Computed values

BeSiSe3 (space group Cc) | r²SCAN | volume: 22.0 Å³ per atom
Lu2ScTcC4 (space group Immm, orthorhombic) | r²SCAN | volume: 12.5 Å³ per atom